Calculated properties

At the rev-vdW-DF2 level, NbTaBa4Li6N8 (C2, monoclinic) (remark: doubtful: it includes the strain energy of another functional's geometry) shows a ΔE_f of -0.99 eV atom⁻¹.
At the OFR2 level, NiAg2Ir (I4/mmm, tetragonal) shows a mean Fermi velocity ⟨v_F⟩ of 2.141 10⁵ m/s, a DOS spin polarization near E_F of -61.16 % and a largest local spin magnetic moment μ_spin of 0.571 Bohr magnetons.